First-principles data

r2SCAN run on Rh5 V3 (space group Amm2, no. 38) finished: elastic Debye temperature θD = 464.3 K
MACE-MPA-0 (machine-learned potential) run on SrCaTa2N2O4 (space group Pm) finished: elastic Debye temperature θD = 445.1 K
r2SCAN run on Au1 Ga2 Pt1 (space group Pmc2₁, no. 26) finished: elastic Debye temperature θD = 237.2 K
r2SCAN run on Hg2 Mg1 S3 (space group Cmc2₁, no. 36) finished: elastic Debye temperature θD = 194.7 K
PET-OMat-S (machine-learned potential) run on Ni3 Pt1 V6 (space group Amm2, no. 38) finished: elastic Debye temperature θD = 313.5 K
PBEsol run on Nb1 Ni1 O4 (space group C2/m, no. 12) finished: elastic Debye temperature θD = 501.7 K
PBEsol run on Br6 Hg1 In1 Tl1 (space group P312, no. 149) finished: elastic Debye temperature θD = 100.0 K
PET-MAD-S 1.6 (machine-learned potential) run on Ba1 Po2 Sr1 (space group P4/mmm, no. 123) finished: elastic Debye temperature θD = 158.5 K
PET-MAD-S 1.6 (machine-learned potential) run on C2 Cl1 F1 La2 N4 (space group Pm, no. 6) finished: elastic Debye temperature θD = 362.1 K
PBEsol run on Co1 Ir2 Zn1 (space group I-4m2, no. 119) finished: elastic Debye temperature θD = 382.0 K
HSE06 run on Cu2 Si2 Y1 (space group Fmmm, no. 69) finished: elastic Debye temperature θD = 494.4 K
MACE-MPA-0 (machine-learned potential) run on As4 Ba1 O16 Sr1 Zr2 (space group C2/m, no. 12) finished: elastic Debye temperature θD = 352.0 K
PBEsol run on Al5 As1 P2 Sb2 (space group R3m, no. 160) finished: elastic Debye temperature θD = 364.0 K
PBEsol run on SnGe3Se3Te (space group Cm) finished: elastic Debye temperature θD = 234.7 K
SevenNet-l3i5 (machine-learned potential) run on Fe10 Ga5 Sn1 (space group Immm, no. 71) finished: elastic Debye temperature θD = 283.1 K
PBEsol run on In1 La2 O6 Sc1 (space group P2₁/c, no. 14) finished: elastic Debye temperature θD = 454.5 K
r2SCAN run on Ca2 N1 Sb1 Zn1 (space group P2₁/m, no. 11) finished: elastic Debye temperature θD = 340.8 K
PBEsol run on Al1 Cu1 Mg2 (space group P4mm, no. 99) finished: elastic Debye temperature θD = 367.9 K
PBEsol run on In1 Sr1 Zn2 (space group R3m, no. 160) finished: elastic Debye temperature θD = 245.0 K
PBEsol run on Cu1 Pt2 Zn1 (space group R-3m, no. 166) finished: elastic Debye temperature θD = 298.8 K
PBEsol run on Ba1 Ni2 Si1 (space group Pmmn, no. 59) finished: elastic Debye temperature θD = 252.3 K
HSE06 run on Bi2 Ga1 Hf3 Zr3 (space group P-62m, no. 189) finished: elastic Debye temperature θD = 286.0 K
PBEsol run on B3 N6 Na1 Pb3 Sr1 (space group R-3m, no. 166) finished: elastic Debye temperature θD = 328.0 K
PET-OMAD-S+D3(BJ) (machine-learned potential) run on Cu2HgGeTe4 (space group Pmn21) finished: elastic Debye temperature θD = 186.3 K